With HSE06+D3(BJ), we obtain for the oxygen interstitial (O_i) in the vicinity of the monolayer WS2/a-HfO2 interface (0.1 Å into the monolayer WS2 from interface 1, bonded to 1 S at charge 0, bonded to 1 H + 1 Hf at charge -2) (remark: one site in one model; this method missed its lab check) a Fermi contact coupling of 183W at the atom carrying the most spin, charge state -1 of 36.2 MHz.